Simulation summary

Task: estimate the r²SCAN result for TiVCrMn (space group P4mm).
Answer: average volume per atom 12.6 Å³/atom